PBEsol gives LiBiBr6 in R-3 a formation enthalpy of -0.72 eV/atom.
r²SCAN gives ordered Ge0.5Si2.5N4 in F-43m (remark: doubtful: it includes the strain energy of another functional's geometry) a formation enthalpy of -0.91 eV/atom.
PET-OMat-S (machine-learned potential) predicts that RuRhNi in I4mm has a formation enthalpy of 0.07 eV/atom.
PBEsol gives InAlO3 in R3m (remark: doubtful: it includes the strain energy of another functional's geometry) a formation enthalpy of -2.31 eV/atom.